Simulation summary

We ran GGA-PBE on neutral V$_{Zr}$ (4-fold site) in Zr$_2$N$_2$O (space group P2$_1$/m, monoclinic) (calculated in a cell of 40 atoms) and found that its total spin moment m$_s$ of the cell is 1.997 μ_B and its max. atomic spin moment m$_s$ is 0.558 μ_B.
We ran GGA-PBEsol on neutral V$_{W}$ in ordered Mo$_{0.5}$W$_{0.5}$O$_3$ (space group P4mm, tetragonal) (calculated in a cell of 32 atoms) and found that its total spin moment m$_s$ of the cell is 0.000 μ_B and its max. atomic spin moment m$_s$ is 0.000 μ_B.
When a neutral S interstitial in NaLi3S2 (space group Fd-3m) (24-atom cell) is calculated with r²SCAN, the total spin moment m$_s$ of the cell is 2 μ_B and the max. atomic spin moment m$_s$ is 0.398 μ_B.
When neutral N$_{i}$ in InGa$_2$N$_3$ (space group I$\bar{4}$m2, tetragonal) (+2% biaxial strain in the (001) plane of the ordered structure, 30-atom supercell) is calculated with LDA, the total spin moment m$_s$ of the cell is 0.926 μ_B and the max. atomic spin moment m$_s$ is 0.370 μ_B.
When N$_{O}$ (site 3 of 4) in titanium dioxide(B) (doped with 12.5% nitrogen) is calculated with BLYP, the total spin moment m$_s$ of the cell is 1 μ_B and the max. atomic spin moment m$_s$ is 0.786 μ_B.
We ran rSCAN on neutral V$_{Al}$ (next to 1 As and 3 Sb) in ordered Al$_{0.5}$Ga$_{0.5}$As$_{0.25}$P$_{0.25}$Sb$_{0.5}$ (space group Pm, monoclinic) (calculated in a cell of 32 atoms) (remark: doubtful) and found that its total spin moment m$_s$ of the cell is 0.333 μ_B and its max. atomic spin moment m$_s$ is 0.036 μ_B.
When Al$_{Sn}$ in HfSnSi$_2$O$_8$ (space group I$\bar{4}$m2, tetragonal) (1 of 4 replaced) is calculated with GGA-PBE (remark: doubtful: the moment doesn't fit the electron count, so bands are partly filled on this k-mesh), the total spin moment m$_s$ of the cell is 0.852 μ_B and the max. atomic spin moment m$_s$ is 0.145 μ_B.
We ran LDA on C$_{N}$ (next to 1 In and 3 Sc) in ordered Sc$_{0.5}$In$_{0.5}$N (space group Pmn2$_1$, orthorhombic) (1 of 16 replaced) and found that its total spin moment m$_s$ of the cell is 0.998 μ_B and its max. atomic spin moment m$_s$ is 0.332 μ_B.
When Sb$_{Si}$ in TiSi$_2$O$_6$ (space group C222, orthorhombic) (doped with 25% antimony) is calculated with RPBE (remark: doubtful), the total spin moment m$_s$ of the cell is 1 μ_B.
When Bi$_{Sn}$ in SnGe$_2$O$_6$ (space group C2, monoclinic) (1 of 4 replaced) is calculated with RPBE, the total spin moment m$_s$ of the cell is 1 μ_B and the max. atomic spin moment m$_s$ is 0.184 μ_B.
When Nb$_{Zr}$ (site 1 of 2) in ordered Hf$_{0.25}$Zr$_{0.75}$O$_2$ (space group Amm2, orthorhombic) (1 of 6 replaced) is calculated with mBJ, the total spin moment m$_s$ of the cell is 1 μ_B and the max. atomic spin moment m$_s$ is 0.903 μ_B.
When neutral Cu$_{Ti}$ in TiCuAl (space group P3m1, trigonal) (calculated in a cell of 27 atoms) is calculated with GGA-PBEsol (remark: doubtful: the moment doesn't fit the electron count, so bands are partly filled on this k-mesh), the total spin moment m$_s$ of the cell is 0.739 μ_B and the max. atomic spin moment m$_s$ is 0.076 μ_B.
We ran LDA on neutral V$_{N}$ in willemite-II silicon nitride (calculated in a cell of 28 atoms) and found that its total spin moment m$_s$ of the cell is 0.999 μ_B and its max. atomic spin moment m$_s$ is 0.090 μ_B.
We ran PBE+D3(BJ) on neutral P$_{i}$ in ordered Al$_{0.75}$In$_{0.25}$P (space group P$\bar{4}$3m, cubic) (calculated in a cell of 32 atoms) (remark: doubtful) and found that its total spin moment m$_s$ of the cell is 0.327 μ_B and its max. atomic spin moment m$_s$ is 0.177 μ_B.
When Cu$_{Mg}$ in ordered Mg$_{0.5}$Zn$_{0.5}$Se (space group P6$_3$mc, hexagonal) (ε$_{biaxial}$ = +1.2%, strain plane (0001) in the ordered-cell basis, doping level 1/8) is calculated with GGA-PBE (remark: doubtful: the moment doesn't fit the electron count, so bands are partly filled on this k-mesh), the total spin moment m$_s$ of the cell is 0.887 μ_B and the max. atomic spin moment m$_s$ is 0.288 μ_B.
When Zn$_{Ga}$ in ordered In$_{0.75}$Ga$_{0.25}$Se (space group P3m1, trigonal) (1 of 4 replaced) is calculated with PBE+D3(BJ) (remark: doubtful: the moment doesn't fit the electron count, so bands are partly filled on this k-mesh), the total spin moment m$_s$ of the cell is 0.555 μ_B and the max. atomic spin moment m$_s$ is 0.022 μ_B.
We ran GGA-PBEsol on Pb$_{In}$ in InGa$_2$P$_3$ (space group I$\bar{4}$m2, tetragonal) (1 of 5 replaced) (remark: doubtful: the moment doesn't fit the electron count, so bands are partly filled on this k-mesh) and found that its total spin moment m$_s$ of the cell is 0.630 μ_B and its max. atomic spin moment m$_s$ is 0.060 μ_B.
When N$_{O}$ (site 5 of 6) in ordered Sn$_{0.5}$Si$_{0.5}$O$_2$ (space group P2, monoclinic) (doped with 4.17% nitrogen) is calculated with PBE+D3, the total spin moment m$_s$ of the cell is 1 μ_B and the max. atomic spin moment m$_s$ is 0.757 μ_B.
We ran MS2 on O$_{H}$ (2-fold site) in K$_2$MgH$_4$ (space group I4/mmm, tetragonal) (doped with 2.78% oxygen and biaxially strained by +3.6% in the (001) plane) (remark: doubtful: the moment doesn't fit the electron count, so bands are partly filled on this k-mesh) and found that its total spin moment m$_s$ of the cell is 0.878 μ_B and its max. atomic spin moment m$_s$ is 0.374 μ_B.
We ran GGA-PBE on As$_{Ge}$ (site 6 of 7) in Ge$_7$Si$_5$ (space group P3m1, trigonal) (doped with 3.57% arsenic) (remark: doubtful) and found that its total spin moment m$_s$ of the cell is 0.438 μ_B and its max. atomic spin moment m$_s$ is 0.008 μ_B.
We ran optB88-vdW on neutral V$_{W}$ in 2H-tungsten diselenide (space group P6$_3$/mmc, hexagonal) (calculated in a cell of 24 atoms) (remark: doubtful: the moment doesn't fit the electron count, so bands are partly filled on this k-mesh) and found that its total spin moment m$_s$ of the cell is 0.747 μ_B and its max. atomic spin moment m$_s$ is 0.105 μ_B.
When O$_{F}$ in lead fluoride (space group Immm, orthorhombic) (doped with 6.25% oxygen and biaxially strained by +1.6% in the (110) plane) is calculated with GGA-PBEsol, the total spin moment m$_s$ of the cell is 1 μ_B and the max. atomic spin moment m$_s$ is 0.466 μ_B.
When Al$_{Ge}$ in ordered Ge$_{0.2}$Si$_{0.8}$C (space group I$\bar{4}$m2, tetragonal) (1 of 5 replaced) is calculated with GGA-PBE (remark: doubtful), the total spin moment m$_s$ of the cell is 0.166 μ_B and the max. atomic spin moment m$_s$ is 0.006 μ_B.
When neutral V$_{Al}$ (site 1 of 3) in InGa$_2$Al$_3$N$_6$ (space group Cm, monoclinic) (calculated in a cell of 36 atoms) is calculated with r²SCAN, the total spin moment m$_s$ of the cell is 3.001 μ_B and the max. atomic spin moment m$_s$ is 0.517 μ_B.